Task: estimate the rev-vdW-DF2 result for the neutral tungsten vacancy (V_{W}) (site 3 of 3) in TaW3Se7Te (space group P3m1) (supercell size: 48 atoms).
Answer: mean density of states in a window of roughly ±0.4 eV centred on E_F 0.451 states/eV per atom

Q: What does DD-RSH-CAM give for Si substituting for B in Al2BAs3 (space group I-4m2) (1 in 5)?
A: The computed width of the largest electronic gap close to E_F is 1.109 eV and the computed HOMO-LUMO gap is 0.000 eV.